| compound | space group | system | theory | remark | result |
|---|---|---|---|---|---|
| Sb₄Te₃ | C2/m, monoclinic | Mo_Sb center (site 4 of 4), 1 out of 24 | r2SCAN+rVV10 | - | net spin moment of the cell 2.992 μB; largest spin moment on one atom 2.343 μB |
| PtRb₂Te₂ | C2/m, monoclinic | Li_Pt center, 1 out of 7 | DD-PBE0 | doubtful | net spin moment of the cell 1 μB |
| GdMg₂Ni₉ | R3̄m, rhombohedral | neutral v_Ni center (site 3 of 3), 36-site supercell | r²SCAN | doubtful | net spin moment of the cell 29.9 μB |
| Ca₂O₄Sn | Pbam, orthorhombic | W_Sn center, 1 out of 4 | r²SCAN | doubtful | net spin moment of the cell 0.000 μB; largest spin moment on one atom 0.012 μB |
| AlIn₆P₇ | R3m, rhombohedral | Pb_In center (site 2 of 6), 1 out of 18 | GGA-PBEsol | doubtful: it relaxed to a cell whose proportions differ from the given one's by over 8% | net spin moment of the cell 0.241 μB; largest spin moment on one atom 0.030 μB |
| Cl₁₂CoSc₇ | R3̄, rhombohedral | Zr_Sc center (next to 5 Cl and 1 Co), 1 out of 14 | r²SCAN | - | net spin moment of the cell 1 μB; largest spin moment on one atom 0.434 μB |
| AgAs₅Ba₈ | I4̄, tetragonal | Ge_As center (site 1 of 2), with 5% germanium | r²SCAN | - | net spin moment of the cell 1 μB |
| ilmenite-type CaO₃Sn | - | Cu_Ca center, 1 out of 8 | GGA-PBEsol | - | net spin moment of the cell 1 μB; largest spin moment on one atom 0.574 μB |
| K2CaCdSb2 | P-4m2 | Bi substituting for Cd, 1 in 4 | r2SCAN+D4 | doubtful: the moment doesn't fit the electron count, so bands are partly filled on this k-mesh | net spin moment of the cell 0.735 μB; largest spin moment on one atom 0.230 μB |
| Cs2TlRhCl6 | Fm-3m | Se substituting for Cl, 1 in 24 | r²SCAN | - | net spin moment of the cell 1 μB; largest spin moment on one atom 0.406 μB |
| GeO₈S₂ | C2/m, monoclinic | F_O center (site 2 of 3), 1 out of 24 | r2SCAN+D3(BJ)-ATM | - | net spin moment of the cell 1 μB; largest spin moment on one atom 0.270 μB |
| Na3GaF6 | R-3 | Pb substituting for Ga, 1 in 4 | BEEF-vdW | - | net spin moment of the cell 1 μB; largest spin moment on one atom 0.340 μB |
| Hf₃O₈Sn | P2, monoclinic | In_Hf center (site 1 of 3), 1 out of 6 | HSE | - | net spin moment of the cell 1 μB; largest spin moment on one atom 0.315 μB |
| Cs₃CuRb₂Sb₂ | R3̄m, rhombohedral | neutral v_Sb center, 32-site supercell | GGA-PBEsol | doubtful: the moment doesn't fit the electron count, so bands are partly filled on this k-mesh | net spin moment of the cell 0.750 μB; largest spin moment on one atom 0.040 μB |
| Mg2GeO4 | Fd-3m | Fe substituting for Mg, 1 in 16 | GGA-PBEsol | - | net spin moment of the cell 4 μB; largest spin moment on one atom 3.438 μB |
| NiBi2F8 | - | neutral F vacancy (next to 2 Ni) in a sheet, 33-atom cell | GGA-PBEsol | - | net spin moment of the cell 5 μB; largest spin moment on one atom 1.577 μB |
| wurtzite AsIn | P6₃mc, hexagonal | Ta_In center, 1 out of 18 | GGA-PBEsol | doubtful | net spin moment of the cell 0.419 μB; largest spin moment on one atom 0.178 μB |
| CoTa₂Ti₂ | I4/mmm, tetragonal | neutral Co_Ta center, 25-site supercell | GGA-PBEsol | doubtful | net spin moment of the cell 1.159 μB |
| wurtzite GaP | P63mc | Ta substituting for Ga, 1 in 18 | WC | - | net spin moment of the cell 2 μB; largest spin moment on one atom 0.957 μB |
| Co₂Cu₅Pt | Cmmm, orthorhombic | Ru_Co center (next to 2 Co and 10 Cu), 1 out of 8 | GGA-PBEsol | doubtful | net spin moment of the cell 13.31 μB |
| BaLiO₄P | Cc, monoclinic | N_O center (site 2 of 4), 1 out of 24 | GGA-PBEsol | - | net spin moment of the cell 1 μB; largest spin moment on one atom 0.495 μB |
| Al2B6N5P3 | P3m1 | S substituting for P (site 1 of 3), 8.33% S | HSE | doubtful | net spin moment of the cell 0.500 μB; largest spin moment on one atom 0.013 μB |
| La₃NbO₇ | C222₁, orthorhombic | Sr_La center (6-fold site), with 16.7% strontium | LDA | - | net spin moment of the cell 0.962 μB; largest spin moment on one atom 0.132 μB |
| ordered In₀.₂₅Ga₀.₂₅Al₀.₅P | R3m, rhombohedral | neutral v_Ga center, 32-site supercell | LDA | doubtful | net spin moment of the cell 0.222 μB; largest spin moment on one atom 0.043 μB |